Computed values

Task: estimate the PBEsol result for Li replacing In (Li_In) in indium arsenide (charge -2) (remark: the host's gap nearly or wholly closes in this functional).
Answer: stretching force constant between lithium and each of its 4 nearest arsenic atoms 2.6 eV/Å²

Q: What does rev-vdW-DF2 give for a copper dialuminide(001) slab (I4/mcm, #140) (outer planes as cut: Al4/Cu2/Al4/Cu2 at depths of 0.0/1.2/2.4/3.7 Å, axes: 6.0 × 6.0 × 4.9 Å) (remark: not checked against measurements)?
A: The E_vac − EF is 4.06 eV.

Q: What does r2SCAN give for interstitial Cu (Cu_i) diffusion in tantalum (P4_2/mnm, #136)?
A: The net Bader charge of the Cu atom in the transition state is -1.17 e, the μ(Cu) at the transition state is 0.0 Bohr magnetons, the V_rel (saddle point) is 16.8 Å^3 and the minimum Cu-Ta distance at the transition state is 2.27 Å.

Q: What does r2SCAN give for Ga2O3 (C2/m) (β-gallia-type structure, axes b < c < a, β = 104°, in biaxial tension in (010), equal strains in the plane, free along its normal)?
A: The ΔV/V0 at 0.8% biaxial strain is 1.1 %, the ΔV/V0 at 2% biaxial strain is 2.9 %, the ΔV/V0 at 4% biaxial strain is 6.0 % and the ΔV/V0 at 6% biaxial strain is 9.3 %.

Q: What does HISS give for substitutional N on the O site in amorphous In-Zn-O (In:Zn = 5:1) (at an O site originally bonded to In at 2.08 Å, In at 2.13 Å, In at 2.17 Å, In at 2.27 Å) (remark: a learned potential made the glass; not checked against measurements, and a related check on crystals missed; a single hole may be bound too weakly; one site in one model)?
A: The (+/0) level's depth below the conduction band minimum is 0.91 eV, the (0/-) level's depth below the conduction band minimum is 1.16 eV, the (+/0) level relative to the valence band maximum is 1.74 eV and the (0/-) level relative to the valence band maximum is 1.48 eV.

Q: What does r2SCAN molecular dynamics give for one impact of a neutral 25 eV Ar atom on bare W(110) surface (incident along the normal, on a line that passes 0.87 Å from W at the top and 0.84 Å from W 2.1 Å below the top, slab at 0 K, depths below the host's highest atom, negative above it) (remark: one trajectory, not a mean)?
A: The projectile depth position (t = 36.6 fs) is -1.12 Å, the projectile depth position (t = 45.7 fs) is -1.28 Å, the projectile depth position (t = 62.5 fs) is -2.12 Å, the projectile depth position (t = 77.8 fs) is -3.10 Å, the projectile depth position (t = 85.4 fs) is -3.59 Å and the projectile depth position (t = 100.5 fs) is -4.58 Å.

Q: What does transition-state theory on r2SCAN+rVV10 give for Cu/Cu(111), single adatom at an A-type step with alternating Cu and Ag edge atoms (remark: this method missed its lab check on barriers; the added element's arrangement is assumed; the prefactor is assumed, and may be tenfold off)?
A: The Γex per path for step descent at 25 °C is 1.2e+07 s⁻¹, the Γex per path for step descent at 100 °C is 1.3e+08 s⁻¹, the Γex per path for step descent at 250 °C is 2.1e+09 s⁻¹ and the Γex per path for step descent at 400 °C is 9.5e+09 s⁻¹.

Task: estimate the HSE06-D3(BJ)//r2SCAN+rVV10 result for the reaction O-H* + Hf(NMe2)4 → O-Hf(NMe2)3* + HNMe2 (Hf(NMe2)4 = tetrakis(dimethylamido)hafnium) at a full inhibitor layer of 2,2,6,6-tetramethyl-3,5-heptanedione (enol) (bound by Hthd + OH* → C11H19O2* + H2O; 1.4 per nm²), less one molecule per cell, on amorphous SiO2 with 4.1 OH per 100 Å² of surface (1.45 nm² cell) (remark: not checked against measurements; from a constrained structure, not a true saddle; one patch of a glass that a learned potential made; the slab has a lower form).
Answer: transition-state energy referenced to the reactants at infinite separation -0.97 eV and energy barrier with respect to the adsorbed state 0.19 eV

Q: What does ωB97M-V/SMD//B3LYP-D4 with no outer waters give for the aqueous species Hg(NH3)(H2O)5²⁺ (distorted octahedral, singlet)?
A: The energy of the highest occupied molecular orbital is -10.870 eV, the LUMO energy level (E_LUMO, potentially a diffuse state) is -0.110 eV, the ΔG_solv (implicit solvent) is -886.3 kJ/mol and the electric dipole moment with respect to the center of mass is 7.63 D.

Task: estimate the HISS result for a near-interfacial (V_O + 2 H) defect in the a-Al2O3/bixbyite In2O3(001) heterostructure (0.0 Å into the bixbyite In2O3 from interface 1) (remark: one site in one model; a metastable level in HSE06; the passivant doesn't stay bonded at the defect; its depth differs with its charge; the same calculation in HSE06 missed its lab check).
Answer: ε(+3/+2) relative to the valence band maximum of bixbyite In2O3 1.06 eV

Task: estimate the transition-state theory on RPBE//r2SCAN+rVV10 result for the etch step F2(g) → F (on a further Ge) + F (on its neighbour Ge and a further Ge), with the surface's Ge-Ge parted (the first reaction of F2 near the Si-Ge back bond of (*Ge)(*Si)SiF2; once the site has reacted with 1 F2) on Si0.5Ge0.5(100)-(2×1), with one F on each dimer atom (at a site where one Si atom starts bonded to F at 1.59, F at 1.59, Si at 2.34, Ge at 2.38 Å, 1.22 nm² cell) (remark: r2SCAN+rVV10 missed its lab check on barriers; another bond may react more easily; one random arrangement of the alloy; the saddle may be that of another motion).
Answer: log10 of the reaction rate per free site (s⁻¹) from the gas at 1 Torr and 25 °C -2.3, log10 of the reaction rate per free site (s⁻¹) from the gas at 1 Torr and 250 °C 0.1 and log10 of the reaction rate per free site (s⁻¹) from the gas at 1 Torr and 600 °C 1.5

Task: estimate the a collision-limit estimate on PBE0-D3(BJ) result for the gas-phase reaction MnI(CO)5 → MnI(CO)4 + CO (remark: not checked against measurements).
Answer: log10 of an upper bound on the high-pressure rate constant in s⁻¹ at 200 °C 4.0, log10 of an upper bound on the high-pressure rate constant in s⁻¹ at 300 °C 6.6 and log10 of an upper bound on the high-pressure rate constant in s⁻¹ at 400 °C 8.3